DFT results

* 2H-WSe2 (P6_3/mmc), Mn_W center: r2SCAN+rVV10 with HSE06 band edges (remark: a lower state may be missing; a further charge may be stable; this method missed its lab check) most positive thermodynamically stable charge state 1 e
* α-AlF3 (R-3c), Cu on Al's site: r2SCAN with HSE06 band edges (remark: a further charge may be stable; this method missed its lab check) most positive thermodynamically stable charge state 0.00 e, q_min (lowest stable charge state) -2 e
* 2H-MoS2 (P63/mmc), Cl on S's site: HSE (remark: this method missed its lab check) most positive thermodynamically stable charge state 1 e
* InAl7N8 (Cm), Si_Al center, an ordered alloy, on the 4b site with 4 N neighbours at a mean 1.89 Å: r2SCAN with HSE06 band edges (remark: this method missed its lab check) most positive thermodynamically stable charge state 1 e, q_min (lowest stable charge state) 0.00 e
* anatase TiO2, Co_i center: r2SCAN with HSE06 band edges (remark: a lower state may be missing; a further charge may be stable) most positive thermodynamically stable charge state 5 e, q_min (lowest stable charge state) 0.00 e
* zinc-blende GaAs (F-43m), P on Ga's site: r2SCAN with HSE06 band edges most positive thermodynamically stable charge state 2 e, q_min (lowest stable charge state) 0.00 e
* ferroelectric orthorhombic HfO2, B_i center: HSE (remark: a lower state may be missing; this method missed its lab check) most positive thermodynamically stable charge state 3 e, q_min (lowest stable charge state) -1 e
* zinc-blende InSb, Cl_Sb center: HSE (remark: this method missed its lab check) most positive thermodynamically stable charge state 2 e, q_min (lowest stable charge state) 0.00 e
* monoclinic Ga2O3, Pb_Ga center, on the 4i site with 6 O neighbours at a mean 2.00 Å: r2SCAN with HSE06 band edges (remark: this method missed its lab check) most positive thermodynamically stable charge state 1 e, q_min (lowest stable charge state) -1 e
* hexagonal La2O3 (P-3m1), Pb on La's site: r2SCAN with HSE06 band edges (remark: this method missed its lab check) most positive thermodynamically stable charge state 1 e, q_min (lowest stable charge state) -1 e
* cristobalite-like GeSe2 (I-42d), Ti on Ge's site: DD-RSH-CAM (remark: a further charge may be stable; this method missed its lab check) most positive thermodynamically stable charge state 0.00 e
* ScAl7N8 (Cm), Zn_Sc center, an ordered alloy: r2SCAN with HSE06 band edges (remark: a further charge may be stable; this method missed its lab check) most positive thermodynamically stable charge state 0.00 e, q_min (lowest stable charge state) -1 e
* zircon-type HfSiO4, As_Hf center: DD-RSH-CAM (remark: this method missed its lab check) most positive thermodynamically stable charge state 1 e, q_min (lowest stable charge state) -3 e
* BN (F-43m), Y on B's site: DD-RSH-CAM most positive thermodynamically stable charge state 1 e, q_min (lowest stable charge state) 0.00 e
* HfZrO4 (P-1), Ta_Zr center, an ordered alloy: HSE (remark: this method missed its lab check) most positive thermodynamically stable charge state 1 e, q_min (lowest stable charge state) -1 e
* monoclinic As2Se3 (P2_1/c), C_i center: r2SCAN+rVV10 with HSE06 band edges (remark: a lower state may be missing; a further charge may be stable) most positive thermodynamically stable charge state 2 e, q_min (lowest stable charge state) -2 e